We ran MACE-MPA-0 (machine-learned potential) on orthorhombic In4BP4Sb (space group Imm2, #44) and found that its average volume per atom is 24.8 Å^3/atom.
When TiPtSi2 (space group Pmmm) is calculated with PET-OMat-S (machine-learned potential) (remark: doubtful: it relaxed to a cell whose proportions differ from the given one's by over 8%), the average volume per atom is 14.3 Å^3/atom.